Computed values

Crystal; Symmetry; expt.; Functional; Result
LiAgPuO₄; Imma; -; DFT (r2SCAN); "hole effective mass along the b axis 2.2 m₀; effective hole mass along the crystallographic c axis 5.5 m₀; effective hole mass parallel to a 6.5 m₀"
Fr₂S₃; Cmc2₁; -; r2SCAN+rVV10; "effective hole mass along the crystallographic c axis 4.8 m₀; effective hole mass parallel to a 6.2 m₀; hole effective mass along the b axis 16 m₀"
Sr₂CoO₃Cl; P2₁/m; -; r2SCAN+U; "hole effective mass along the b axis 0.87 m₀; effective hole mass parallel to a 2.6 m₀"
C₁₀H₁₂N₂O₈S₂; P1̄; -; r2SCAN+rVV10; hole effective mass at 14° from [11̄1] 44 m₀
CsRbMnBr4; P21/m; -; r2SCAN+U+rVV10; "hole effective mass along the b axis 0.47 m₀; effective hole mass parallel to a 14 m₀"
BaMnO₂At; Cmcm; -; r2SCAN+U+rVV10; "effective hole mass parallel to a 0.59 m₀; effective hole mass along the crystallographic c axis 0.77 m₀; hole effective mass along the b axis 12 m₀"
K(O2)4; P1; -; DFT (r2SCAN); "hole mass mh at 14° off the b-axis 5.6 m₀; hole effective mass mh* at 8° from [001] 21 m₀"
K₂Nd₂PaSe₆; C2/m; -; r2SCAN+rVV10; hole eff. mass (2° from a) 36 m₀
C₁₆H₈F₆; C2/c; -; r2SCAN+rVV10; "hole effective mass at 13° from the a* axis 7.0 m₀; hole effective mass mh* at 13° from [001] 15 m₀"
BaCa₂F₈; C2/m; -; DFT (r2SCAN); "hole effective mass along the b axis 2.5 m₀; mh at 13° to the (001) plane normal 13 m₀; hole eff. mass (13° from a) 16 m₀"
NdH₂Br; R3̄m; -; r2SCAN+rVV10; effective hole mass parallel to the ab plane 0.19 m₀
Ga2Te3; P21/c; Ga2Te3 (α, cubic, F-43m): hole mass = 0.23 m_e; r2SCAN+rVV10; "hole eff. mass (5° from a) 0.28 m₀; hole effective mass along the b axis 2.0 m₀; mh at 5° to the (001) plane normal 4.1 m₀"
CuZn₂AlS₄; I4̄2m; -; DFT (r2SCAN); "effective hole mass parallel to the ab plane 1.8 m₀; effective hole mass along the crystallographic c axis 1.2 m₀"
CaBiPuO₆; P3̄1c; -; DFT (r2SCAN); "effective hole mass parallel to the ab plane 3.5 m₀; effective hole mass along the crystallographic c axis 9.1 m₀"
CaCoB₁₄; Imma; -; DFT (r2SCAN); "hole effective mass along the b axis 2.1 m₀; effective hole mass parallel to a 2.4 m₀; effective hole mass along the crystallographic c axis 3.0 m₀"
CdGaON; Pca2₁; -; DFT (r2SCAN); "effective hole mass along the crystallographic c axis 1.1 m₀; effective hole mass parallel to a 1.2 m₀; hole effective mass along the b axis 3.8 m₀"
CuInO(PO₄); Pnma; -; DFT (r2SCAN); "hole effective mass along the b axis 4.0 m₀; effective hole mass along the crystallographic c axis 4.8 m₀; effective hole mass parallel to a 16 m₀"
Na₃EuTi₂Nb₂O₁₂; P1; -; DFT (r2SCAN); "hole effective mass at 3° from [11̄0] 7.0 m₀; hole effective mass at 14° from [110] 11 m₀; hole effective mass mh* at 14° from [001] 15 m₀"
KLiCuBr₄; P1̄; -; r2SCAN+rVV10; "hole effective mass at 6° from [011̄] 3.8 m₀; hole effective mass at 19° from [111] 7.3 m₀; hole eff. mass (16° from a) 15 m₀"
Cs₂CeAsS₃Cl₂; Pnma; -; r2SCAN+rVV10; hole effective mass along the b axis 29 m₀
SrRhF₅; C2/c; -; DFT (r2SCAN); "effective hole mass along the crystallographic c axis 3.0 m₀; hole effective mass along a* 29 m₀; hole effective mass along the b axis 40 m₀"
hexagonal Mg₃BN₃; -; -; DFT (r2SCAN); effective hole mass parallel to the ab plane 2.2 m₀
TmSeF; Pnma; -; DFT (r2SCAN); "hole effective mass along the b axis 0.35 m₀; effective hole mass parallel to a 1.1 m₀; effective hole mass along the crystallographic c axis 2.9 m₀"
Rb3Al2Bi3; Cmcm; -; r2SCAN+rVV10; "effective hole mass along the crystallographic c axis 0.24 m₀; hole effective mass along the b axis 0.80 m₀; effective hole mass parallel to a 2.9 m₀"